Within DFT-HSE06, titanium substituting for zirconium next to silicon substituting for zirconium in baddeleyite (O2Zr) (charge -1, spin 1/2, about C1 symmetry, nucleus: Zr with 7 O at 2.06 to 2.29 Å, 3.34 Å from the atom with the most spin) (remark: hardly checked against measurements for such a metal; the isotropic part is numerically unsure by about 3 MHz; the isotropic part lacks core polarization) is found to have a ⁹¹Zr isotropic hyperfine coupling constant of -6.16 MHz.